DFT results

| formula | space group | system | method | result |
|---|---|---|---|---|
| Ca3GeO | Pnma | - | r²SCAN | mean phonon frequency (Ca) 184 cm-1; mean phonon frequency (Ge) 120 cm-1; mean phonon frequency (O) 349 cm-1 |
| HfCa6O8 | Fm-3m | 600 K | r²SCAN | frequency below which heat is carried in 100 nm grains (50%) 87 cm-1; frequency below which heat is carried in 100 nm grains (90%) 260 cm-1 |
| Sr2V2O7 | C2/m | at 300 K | r²SCAN | frequency below which heat is carried in 100 nm grains (50%) 61 cm-1; frequency below which heat is carried in 100 nm grains (90%) 202 cm-1 |
| rock-salt magnesium sulphide | - | hole carriers | r2SCAN with spin–orbit coupling | Seebeck coefficient at 600 K (doping 1e+18 per cm³) 738 μV/K; Seebeck coefficient at 600 K (doping 1e+19 per cm³) 540 μV/K; Seebeck coefficient at 600 K (doping 1e+20 per cm³) 344 μV/K; Seebeck coefficient at 600 K (doping 1e+21 per cm³) 164 μV/K |
| tetragonal WSi2 | I4/mmm | - | r²SCAN | mean on site force constant (W) 346 N/m; mean on site force constant (Si) 194 N/m |
| GaScMnS4 | Pnma | 300 K | r²SCAN | frequency below which heat is carried in 100 nm grains (50%) 55 cm-1; frequency below which heat is carried in 100 nm grains (90%) 166 cm-1 |
| NaLiY2F8 | Cmcm | holes | HSE06 with spin–orbit coupling | Seebeck coefficient at 300 K (doping 1e+18 per cm³) 703 μV/K; Seebeck coefficient at 300 K (doping 1e+19 per cm³) 505 μV/K; Seebeck coefficient at 300 K (doping 1e+20 per cm³) 312 μV/K; Seebeck coefficient at 300 K (doping 1e+21 per cm³) 146 μV/K |
| manganese phosphorus trisulfide | R-3 | 600 K | r2SCAN+rVV10 | lattice thermal conductivity 2.3 W/(m K); isotopically pure lattice thermal conductivity 2.3 W/(m K); lattice thermal conductivity in 100 nm grains 1.8 W/(m K); lattice thermal diffusivity 1.2 mm²/s; isochoric heat capacity 1.95 MJ/(m³ K); heat capacity weighted anharmonic linewidth percent of frequency 4.5 |